Simulation summary

Task: estimate the hybrid DFT (HSE06) result for the C interstitial at SiO2/4H-SiC interfaces on the two polar faces (C-face 4H-SiC(000-1)/SiO2 interface 2, 6.1 Å on the 4H-SiC side, 1 C + 2 Si coordination for charge +2, 4 Si coordination for charge -2) (remark: one site in one model; a lower state of another sort isn't counted; the defect moves or rebonds away from this site; its depth differs with its charge; this method missed its lab check).
Answer: transition level above valence band of 4H-SiC (-1/-2) 2.69 eV and transition level below conduction band of 4H-SiC (-1/-2) 0.44 eV